DFT-r2SCAN run on Dy3Os in Pnma, orthorhombic finished: electrons per atom (filled shells, Dy 5d) = 2.1, band centre from the Fermi level (filled shells, Dy 5d) = -1.83 eV, electrons per atom (filled shells, Os 5d) = 7.2, band centre from the Fermi level (filled shells, Os 5d) = -2.17 eV